Computed values

| Compound | Symmetry | System | Functional | Remark | Result |
|---|---|---|---|---|---|
| wurtzite aluminum nitride | P63mc, No. 186 | Al vacancy defect paired with substitutional Zn on the Al site (Vac_Al–Zn_Al), ground-state configuration in each charge state | DFT-r2SCAN | the spin is unsure; its two charges lie on unlike sites or axes; not checked against measurements | transition level above valence band (0/-1) 0.88 eV; pressure coefficient of the transition level's height above the valence band (0/-1) -10 meV/GPa; pressure coefficient of the transition level's depth below the conduction band (0/-1) 52 meV/GPa |
| cubic gallium(III) phosphide | - | substitutional Pd on the Ga site (Pd_Ga), ground-state configuration in each charge state | DD-r2SCAN | the spin is unsure; not checked against measurements | transition level above valence band (0/-1) 0.88 eV; pressure coefficient of the transition level's height above the valence band (0/-1) -3 meV/GPa; pressure coefficient of the transition level's depth below the conduction band (0/-1) -14 meV/GPa |
| zinc-blende GaAs | F-43m | Ga on As's site next to Si on As's site, in its lowest form at each charge | DD-r2SCAN | the spin is unsure | transition level above valence band (+1/0) 0.10 eV; pressure coefficient of the transition level's height above the valence band (+1/0) -6 meV/GPa; pressure coefficient of the transition level's depth below the conduction band (+1/0) 120 meV/GPa |
| disilicon dinitride oxide (Si2N2O) | Cmc21, No. 36 | N vacancy defect paired with substitutional B on the Si site (Vac_N–B_Si), ground-state configuration in each charge state | DFT-HSE06 | the pair may not be bound; its two charges lie on unlike sites or axes; not checked against measurements | transition level above valence band (0/-2) 5.30 eV; pressure coefficient of the transition level's height above the valence band (0/-2) 46 meV/GPa; pressure coefficient of the transition level's depth below the conduction band (0/-2) 12 meV/GPa |
| interstitial Mo in amorphous Ta3N5 | - | lowest-energy site per supercell, averaged over supercells | HSE06 on r2SCAN geometries | not checked against measurements; a learned potential made the glass; charge or spin leaves the guest in some cells; a charge between them is left out, as it didn't stay on the guest | transition level above valence band (+2/0) 1.82 eV |
| ceria (CeO2) | Fm-3m | Mn on Ce's site | r2SCAN with HSE06 band edges | less sure for a partly filled d or f shell; r2SCAN misplaces the host's 4f levels; a charge may not be stable; the host's gap may be too narrow; this method missed its lab check | transition level above valence band (+3/+2) 0.76 eV; transition level below conduction band (+3/+2) 2.87 eV; transition level above valence band (+2/+1) 0.97 eV; transition level below conduction band (+2/+1) 2.66 eV |
| 4H-SiC | P63mc | P on Si's site next to interstitial N, in its lowest form at each charge | DFT-r2SCAN | its two charges lie on unlike sites or axes; not checked against measurements | transition level above valence band (+1/0) 1.18 eV; pressure coefficient of the transition level's height above the valence band (+1/0) -4 meV/GPa; pressure coefficient of the transition level's depth below the conduction band (+1/0) 6 meV/GPa |
| IGZO (InGaZnO4) | P2/m, No. 10 | Ga vacancy defect paired with substitutional Al on the Ga site (Vac_Ga–Al_Ga), ordered cations, spin moment of 1 μB in the 0 charge state and 0 μB in the -1 charge state | DFT-HSE06 | one charge is never the lowest (negative U) | transition level above valence band (0/-1) 1.87 eV; transition level below conduction band (0/-1) 1.15 eV |
| monoclinic zirconium dioxide | P21/c, No. 14 | substitutional Ti on the Zr site paired with substitutional C on the O site (Ti_Zr–C_O), ground-state configuration in each charge state | DD-r2SCAN | its two charges lie on unlike sites or axes; not checked against measurements | transition level above valence band (+4/+2) 2.79 eV; pressure coefficient of the transition level's height above the valence band (+4/+2) -28 meV/GPa; pressure coefficient of the transition level's depth below the conduction band (+4/+2) 30 meV/GPa |
| interstitial La in amorphous MgSiO3 | - | lowest-energy site per supercell, averaged over supercells | r2SCAN+rVV10 on r2SCAN geometries | not checked against measurements; a learned potential made the glass; charge or spin leaves the guest in some cells | transition level above valence band (+1/0) 4.29 eV |
| cristobalite-like GeSe2 | I-42d | interstitial Pt | DFT-HSE06 | a lower state may be missing; spin-orbit coupling matters here, and is left out; less sure for a partly filled d or f shell; the host's gap may be too narrow; this method missed its lab check | transition level above valence band (+2/+1) 0.31 eV; transition level below conduction band (+2/+1) 2.13 eV; transition level above valence band (+1/0) 0.72 eV; transition level below conduction band (+1/0) 1.73 eV; transition level above valence band (0/-2) 1.89 eV; transition level below conduction band (0/-2) 0.55 eV |
| diamond cubic Si | Fd-3m | Pt on Si's site next to Sb on Si's site, in its lowest form at each charge | DFT-r2SCAN | the spin is unsure | transition level above valence band (0/-1) 0.74 eV; pressure coefficient of the transition level's height above the valence band (0/-1) -1 meV/GPa; pressure coefficient of the transition level's depth below the conduction band (0/-1) -17 meV/GPa |
| tetragonal SrTiO3 | I4/mcm | Cr on Ti's site, net spin 2 μB at charge 0 and 3 μB at charge -1 | DFT-HSE06 | depends on the cell's size; may include a distortion of the host itself | transition level above valence band (0/-1) 1.29 eV; transition level below conduction band (0/-1) 2.06 eV |
| trigonal yttrium oxyfluoride | - | Ni interstitial defect (Ni_i) | DFT-HSE06 | a lower state may be missing; less sure for a partly filled d or f shell; the host's gap may be too narrow; this method missed its lab check | transition level above valence band (+2/+1) 2.70 eV; transition level below conduction band (+2/+1) 3.94 eV; transition level above valence band (+1/0) 5.05 eV; transition level below conduction band (+1/0) 1.59 eV; transition level above valence band (0/-2) 5.86 eV; transition level below conduction band (0/-2) 0.78 eV |
| tetragonal perovskite BTO | - | substitutional Ir on the Ba site (Ir_Ba) | DFT-HSE06 | the perfect host is probably unstable at 0 K; spin-orbit coupling matters here, and is left out; less sure for a partly filled d or f shell; an unsure finite-size correction; the host's gap is unsure | transition level above valence band (+5/+4) 0.43 eV; transition level below conduction band (+5/+4) 2.92 eV |
| romarchite (stannous oxide) | - | O vacancy defect (Vac_O), spin-polarized, total moment 0 μB at charge state +2 and 1 μB at charge state +1 | DFT-HSE06 | one charge is never the lowest (negative U) | transition level above valence band (+2/+1) 0.36 eV; transition level below conduction band (+2/+1) 0.30 eV |
| free-standing 2H-WSe2 monolayer with an Re interstitial inside the layer | - | - | dielectric-dependent range-separated hybrid r2SCAN | the same atoms are lower as another defect; its charges may be different centres; such values missed their lab check | transition level above valence band (+1/0) 0.98 eV; transition level below conduction band (+1/0) 1.59 eV; transition level relative to the vacuum level (+1/0) -4.78 eV; transition level above valence band (0/-1) 1.52 eV; transition level below conduction band (0/-1) 1.06 eV; transition level relative to the vacuum level (0/-1) -4.25 eV |
| carbon (C) | Fd-3m, No. 227 | Zr at a substitutional site (Zr_C), spin-polarized, total moment 0 μB at charge state 0 and 1 μB at charge state -1 | HISS | this method missed its lab check | transition level above valence band (0/-1) 5.34 eV; transition level below conduction band (0/-1) 0.68 eV |
| HfO2 | Pca21 | Al on Hf's site, net spin 2 μB at charge +1 and 1 μB at charge 0 | HISS | the same atoms are lower as another defect; the host itself traps this carrier about as well; this method missed its lab check | transition level above valence band (+1/0) 1.01 eV; transition level below conduction band (+1/0) 5.96 eV |
| interstitial Ir in amorphous HfAl2O5 | - | lowest-energy site per supercell, averaged over supercells | HSE06 on r2SCAN geometries | not checked against measurements; a learned potential made the glass | transition level above valence band (+3/+2) 1.71 eV; transition level above valence band (+2/+1) 2.44 eV; transition level above valence band (+1/-1) 3.97 eV |
| substitutional Y on the Mo site with an adjacent H adatom in freestanding single-layer 2H-MoS2 | - | - | dielectric-dependent range-separated hybrid r2SCAN | the same atoms are lower as another defect; such values missed their lab check | transition level above valence band (+1/0) 0.41 eV; transition level below conduction band (+1/0) 2.34 eV; transition level relative to the vacuum level (+1/0) -6.25 eV; transition level above valence band (0/-1) 1.30 eV; transition level below conduction band (0/-1) 1.45 eV; transition level relative to the vacuum level (0/-1) -5.36 eV |
| YAG (yttrium aluminum garnet) | Ia-3d, No. 230 | Ta interstitial defect (Ta_i) | DD-RSH-CAM | a lower state may be missing; spin-orbit coupling matters here, and is left out; less sure for a partly filled d or f shell; the host's gap may be too wide; this method missed its lab check | transition level above valence band (+1/0) 6.86 eV; transition level below conduction band (+1/0) 1.22 eV; transition level above valence band (0/-1) 7.57 eV; transition level below conduction band (0/-1) 0.51 eV |
| Pb_i in a-SiN:H ([H] = 20 at.%) | - | lowest-energy site per supercell, averaged over supercells | PBEsol on r2SCAN geometries | not checked against measurements; the glass is a bond-switching model; the guest binds to a flaw of the glass in some cells | transition level above valence band (+2/0) 1.54 eV |
| HfSiO4 | I41/amd | Cu on Hf's site, net spin 2 μB at charge -1 and 1 μB at charge -2 | DFT-r2SCAN | this method missed its lab check | transition level above valence band (-1/-2) 1.39 eV; transition level below conduction band (-1/-2) 4.60 eV |